| Compound | Case | Functional | Result |
|---|---|---|---|
| intermediate complex in the ligand exchange WCl5 + AlH3 → WHCl4 + AlH2Cl in the gas phase | doublet, with both the old and the new bonds, off the path | ωB97X-V | W-Al distance (additional bond between the two reactants) 3.02 Å; W-Al Mayer bond order (additional bond between the two reactants) 0.20; total Hirshfeld charge on the first reactant's atoms 0.04 e; net spin population on the first reactant's atoms 0.98 |
| an intermediate of the gas-phase ligand exchange WOCl4 + AlH(CH3)2 → WH(O)Cl3 + Al(CH3)2Cl | singlet, with both the old and the new bonds | ωB97X-V | W-Al distance (additional bond between the two reactants) 3.18 Å; W-Al Mayer bond order (additional bond between the two reactants) 0.13; total Hirshfeld charge on the first reactant's atoms -0.08 e |